Simulation summary

rev-vdW-DF2 predicts that the dissociation of adsorbed CH3CH2I to adsorbed C2H5 and I on Rh(111) with 1.9 preadsorbed acetylacetonate ligands per nm² (1.57 nm² cell, acac: acetylacetonate) (remark: this method missed its lab check on clean surfaces' barriers; the clean surface's cell may differ in width) has a ΔETS relative to the clean surface (gas-phase reference for both) of 0.20 eV.

r2SCAN ΔSCF on HSE06 geometries predicts that an O atom (bonded to 2 Al at 1.78 to 1.92 Å and 2 Zn at 2.02 to 2.15 Å; 2.7 Å from the defect's centre; 0.2 Å into the amorphous Al2O3 from the interface) at an O vacancy with added F (charge +1; 2.1 Å into the amorphous Al2O3 from the interface) in a stack of all-amorphous Al2O3-on-InGaZn4O7 stack (remark: atoms' shifts narrowly missed their lab check; one small model of the interface) has an O 1s core-level shift relative to the same atom in the defect-free structure of 0.54 eV.